Formula & Space group & System & Functional & Remark & Result \\
\hline
NaBe4SbO7 & P63mc, no. 186 & electrons in the conduction band & HSE06 + spin-orbit coupling & - & peak relaxation-time-normalized power factor at 300 K with S at least 100 μV K⁻¹ in absolute value 6.7 ×10¹⁰ W/(m K² s) \\
β-YF3-type samarium fluoride & - & valence-band holes & r2SCAN + spin-orbit coupling & The holes are so heavy that they may hop rather than move in bands, which the calculation assumes & maximum S²σ/τ at 300 K 15 ×10¹⁰ W/(m K² s); maximum S²σ/τ at 600 K 15 ×10¹⁰ W/(m K² s); maximum S²σ/τ at 900 K 15 ×10¹⁰ W/(m K² s) \\
black phosphorus & Cmce, no. 64 & valence-band holes & HSE06 + spin-orbit coupling & - & maximum S²σ/τ at 300 K 2.9 ×10¹⁰ W/(m K² s); maximum S²σ/τ at 600 K 7.4 ×10¹⁰ W/(m K² s); maximum S²σ/τ at 900 K 13 ×10¹⁰ W/(m K² s) \\
LiSi2N3 & Cmc21, no. 36 & electrons in the conduction band & r2SCAN + spin-orbit coupling & - & maximum S²σ/τ at 300 K 33 ×10¹⁰ W/(m K² s); maximum S²σ/τ at 600 K 76 ×10¹⁰ W/(m K² s); maximum S²σ/τ at 900 K 110 ×10¹⁰ W/(m K² s) \\
AgAl3As2Te2 & P-4m2, no. 115 & electrons in the conduction band & HSE06 + spin-orbit coupling & - & peak relaxation-time-normalized power factor at 300 K with S at least 100 μV K⁻¹ in absolute value 4.4 ×10¹⁰ W/(m K² s); peak relaxation-time-normalized power factor at 600 K with S at least 100 μV K⁻¹ in absolute value 12 ×10¹⁰ W/(m K² s) \\
CuAu2InO6 & C2/c & holes & r2SCAN + spin-orbit coupling & The undoped crystal's own electrons and holes change the coefficient by 10 μV/K or more up to 10¹⁹ per cm³ at 600 K and up to 10²⁰ at 900 K, and the second set's often at heavier doping and lower temperature too. Those values, of which some even have their sign reversed, hang on the gap, and on giving electrons and holes the same relaxation time. r2SCAN usually makes a gap too narrow. HSE06 gives these bands a gap of 1.81 eV; The holes are so heavy that they may hop rather than move in bands, which the calculation assumes & maximum S²σ/τ at 300 K 13 ×10¹⁰ W/(m K² s); maximum S²σ/τ at 600 K 21 ×10¹⁰ W/(m K² s); maximum S²σ/τ at 900 K 25 ×10¹⁰ W/(m K² s) \\
Ag3InAl2Se6 & I-4, no. 82 & electrons in the conduction band & HSE06 + spin-orbit coupling & - & maximum S²σ/τ at 300 K 1.6 ×10¹⁰ W/(m K² s); maximum S²σ/τ at 600 K 4.2 ×10¹⁰ W/(m K² s); maximum S²σ/τ at 900 K 7.2 ×10¹⁰ W/(m K² s) \\
monosodium phosphoramidate & P63, no. 173 & electrons in the conduction band & r2SCAN + spin-orbit coupling & - & maximum S²σ/τ at 300 K 3.0 ×10¹⁰ W/(m K² s); maximum S²σ/τ at 600 K 8.3 ×10¹⁰ W/(m K² s); maximum S²σ/τ at 900 K 15 ×10¹⁰ W/(m K² s) \\
CsLaZnTe3 & Cmcm, no. 63 & electrons in the conduction band & r2SCAN + spin-orbit coupling & - & maximum S²σ/τ at 300 K 7.4 ×10¹⁰ W/(m K² s); maximum S²σ/τ at 600 K 15 ×10¹⁰ W/(m K² s); maximum S²σ/τ at 900 K 23 ×10¹⁰ W/(m K² s) \\
ScSe2 & C2/m & holes & r2SCAN + spin-orbit coupling & The undoped crystal's own electrons and holes change the coefficient by 10 μV/K or more up to 10¹⁸ per cm³ at 900 K, and the second set's often at heavier doping and lower temperature too. Those values hang on the gap, and on giving electrons and holes the same relaxation time. r2SCAN usually makes a gap too narrow. HSE06 gives these bands a gap of 1.90 eV & maximum S²σ/τ at 300 K 15 ×10¹⁰ W/(m K² s); maximum S²σ/τ at 600 K 39 ×10¹⁰ W/(m K² s); maximum S²σ/τ at 900 K 58 ×10¹⁰ W/(m K² s) \\
ordered Mg0.75Hg0.25S & P-43m, no. 215 & valence-band holes & HSE06 + spin-orbit coupling & - & maximum S²σ/τ at 300 K 27 ×10¹⁰ W/(m K² s); maximum S²σ/τ at 600 K 64 ×10¹⁰ W/(m K² s); maximum S²σ/τ at 900 K 81 ×10¹⁰ W/(m K² s) \\
lead selenite & P21/m, no. 11 & valence-band holes & HSE06 + spin-orbit coupling & - & maximum S²σ/τ at 300 K 7.8 ×10¹⁰ W/(m K² s); maximum S²σ/τ at 600 K 19 ×10¹⁰ W/(m K² s); maximum S²σ/τ at 900 K 31 ×10¹⁰ W/(m K² s) \\
CsCeCuS3 & Cmcm, no. 63 & valence-band holes & HSE06 + spin-orbit coupling & - & maximum S²σ/τ at 300 K 6.1 ×10¹⁰ W/(m K² s); maximum S²σ/τ at 600 K 16 ×10¹⁰ W/(m K² s); maximum S²σ/τ at 900 K 23 ×10¹⁰ W/(m K² s) \\
AgTaWO6 & R3, no. 146 & valence-band holes & r2SCAN + spin-orbit coupling & - & maximum S²σ/τ at 300 K 27 ×10¹⁰ W/(m K² s); maximum S²σ/τ at 600 K 30 ×10¹⁰ W/(m K² s); maximum S²σ/τ at 900 K 28 ×10¹⁰ W/(m K² s) \\
CuNbF6 & Fm-3m, no. 225 & electrons in the conduction band & r2SCAN + spin-orbit coupling & The undoped crystal's own electrons and holes change the coefficient by 10 μV/K or more up to 10²⁰ per cm³ at 600 K and up to 10²¹ at 900 K, and the second set's often at heavier doping and lower temperature too. Those values, of which some even have their sign reversed, hang on the gap, and on giving electrons and holes the same relaxation time. r2SCAN usually makes a gap too narrow. HSE06 gives these bands a gap of 1.89 eV; The electrons are so heavy that they may hop rather than move in bands, which the calculation assumes & maximum S²σ/τ at 300 K 10 ×10¹⁰ W/(m K² s); maximum S²σ/τ at 600 K 7.0 ×10¹⁰ W/(m K² s); maximum S²σ/τ at 900 K 2.7 ×10¹⁰ W/(m K² s) \\
BiGa2O2(AsO4) & C2/c, no. 15 & valence-band holes & HSE06 + spin-orbit coupling & - & maximum S²σ/τ at 300 K 9.6 ×10¹⁰ W/(m K² s); maximum S²σ/τ at 600 K 18 ×10¹⁰ W/(m K² s); maximum S²σ/τ at 900 K 23 ×10¹⁰ W/(m K² s) \\
Zn2OSe & I-42d & holes & HSE06 + spin-orbit coupling & - & maximum S²σ/τ at 300 K 18 ×10¹⁰ W/(m K² s); maximum S²σ/τ at 600 K 37 ×10¹⁰ W/(m K² s); maximum S²σ/τ at 900 K 48 ×10¹⁰ W/(m K² s) \\
C16H11Cl4CsO6 & P-1, no. 2 & electrons in the conduction band & HSE06 + spin-orbit coupling & - & maximum S²σ/τ at 300 K 5.4 ×10¹⁰ W/(m K² s); maximum S²σ/τ at 600 K 8.7 ×10¹⁰ W/(m K² s); maximum S²σ/τ at 900 K 8.5 ×10¹⁰ W/(m K² s) \\
ordered GeTe0.5Se0.5 & Pm, no. 6 & valence-band holes & HSE06 + spin-orbit coupling & - & peak relaxation-time-normalized power factor at 300 K with S at least 100 μV K⁻¹ in absolute value 1.7 ×10¹⁰ W/(m K² s); peak relaxation-time-normalized power factor at 600 K with S at least 100 μV K⁻¹ in absolute value 43 ×10¹⁰ W/(m K² s) \\
Ag2MgGeS4 & I-4 & holes & HSE06 + spin-orbit coupling & - & maximum S²σ/τ at 300 K 28 ×10¹⁰ W/(m K² s); maximum S²σ/τ at 600 K 41 ×10¹⁰ W/(m K² s); maximum S²σ/τ at 900 K 45 ×10¹⁰ W/(m K² s) \\
Ca2AsI & R-3m, no. 166 & valence-band holes & r2SCAN + spin-orbit coupling & - & maximum S²σ/τ at 300 K 6.7 ×10¹⁰ W/(m K² s); maximum S²σ/τ at 600 K 25 ×10¹⁰ W/(m K² s); maximum S²σ/τ at 900 K 43 ×10¹⁰ W/(m K² s) \\
SrCdGe & Pnma, no. 62 & valence-band holes & HSE06 + spin-orbit coupling & - & maximum S²σ/τ at 300 K 4.2 ×10¹⁰ W/(m K² s); maximum S²σ/τ at 600 K 11 ×10¹⁰ W/(m K² s); maximum S²σ/τ at 900 K 18 ×10¹⁰ W/(m K² s) \\
BaAg2SnTeS3 & P1, no. 1 & valence-band holes & r2SCAN + spin-orbit coupling & The undoped crystal's own electrons and holes change the coefficient by 10 μV/K or more up to 10¹⁸ per cm³ at 900 K, and the second set's often at heavier doping and lower temperature too. Those values hang on the gap, and on giving electrons and holes the same relaxation time. r2SCAN usually makes a gap too narrow. HSE06 gives these bands a gap of 1.31 eV & maximum S²σ/τ at 300 K 3.2 ×10¹⁰ W/(m K² s); maximum S²σ/τ at 600 K 8.7 ×10¹⁰ W/(m K² s); maximum S²σ/τ at 900 K 16 ×10¹⁰ W/(m K² s) \\
SbTeSe & C2/m, no. 12 & valence-band holes & HSE06 + spin-orbit coupling & - & maximum S²σ/τ at 300 K 29 ×10¹⁰ W/(m K² s); maximum S²σ/τ at 600 K 64 ×10¹⁰ W/(m K² s); maximum S²σ/τ at 900 K 85 ×10¹⁰ W/(m K² s) \\
Ba2Zn7F18 & P-1 & holes & HSE06 + spin-orbit coupling & The holes are so heavy that they may hop rather than move in bands, which the calculation assumes & maximum S²σ/τ at 300 K 8.4 ×10¹⁰ W/(m K² s); maximum S²σ/τ at 600 K 9.6 ×10¹⁰ W/(m K² s); maximum S²σ/τ at 900 K 9.7 ×10¹⁰ W/(m K² s) \\
Ca2BiIrO8 & Cmmm, no. 65 & electrons in the conduction band & HSE06 + spin-orbit coupling & The electrons are so heavy that they may hop rather than move in bands, which the calculation assumes & maximum S²σ/τ at 300 K 14 ×10¹⁰ W/(m K² s); maximum S²σ/τ at 600 K 11 ×10¹⁰ W/(m K² s); maximum S²σ/τ at 900 K 8.6 ×10¹⁰ W/(m K² s) \\
double perovskite Sr2InSbO6 & - & valence-band holes & r2SCAN + spin-orbit coupling & - & maximum S²σ/τ at 300 K 15 ×10¹⁰ W/(m K² s); maximum S²σ/τ at 600 K 24 ×10¹⁰ W/(m K² s); maximum S²σ/τ at 900 K 25 ×10¹⁰ W/(m K² s) \\
CaAuSb & P63/mmc, no. 194 & electrons in the conduction band & r2SCAN + spin-orbit coupling & The undoped crystal's own electrons and holes change the coefficient by 10 μV/K or more up to 10²⁰ per cm³ at 300 K, up to 10²⁰ at 600 K and up to 10²¹ at 900 K, and the second set's often at heavier doping and lower temperature too. Those values, of which some even have their sign reversed, hang on the overlap, and on giving electrons and holes the same relaxation time. r2SCAN can close a real gap & maximum S²σ/τ at 300 K 16 ×10¹⁰ W/(m K² s); maximum S²σ/τ at 600 K 49 ×10¹⁰ W/(m K² s); maximum S²σ/τ at 900 K 77 ×10¹⁰ W/(m K² s) \\
SrMg2Bi2 & P-3m1 & holes & HSE06 + spin-orbit coupling & - & maximum S²σ/τ at 300 K 3.8 ×10¹⁰ W/(m K² s); maximum S²σ/τ at 600 K 10 ×10¹⁰ W/(m K² s); maximum S²σ/τ at 900 K 19 ×10¹⁰ W/(m K² s) \\
SrHfGeO5 & C2/c, no. 15 & valence-band holes & r2SCAN + spin-orbit coupling & - & maximum S²σ/τ at 300 K 30 ×10¹⁰ W/(m K² s); maximum S²σ/τ at 600 K 38 ×10¹⁰ W/(m K² s); maximum S²σ/τ at 900 K 40 ×10¹⁰ W/(m K² s) \\
AgCuS & Cmcm & electrons & HSE06 + spin-orbit coupling & - & peak relaxation-time-normalized power factor at 300 K with S at least 100 μV K⁻¹ in absolute value 23 ×10¹⁰ W/(m K² s) \\
Ba2Sn3O8 & C2/m, no. 12 & valence-band holes & r2SCAN + spin-orbit coupling & - & maximum S²σ/τ at 300 K 9.1 ×10¹⁰ W/(m K² s); maximum S²σ/τ at 600 K 15 ×10¹⁰ W/(m K² s); maximum S²σ/τ at 900 K 19 ×10¹⁰ W/(m K² s) \\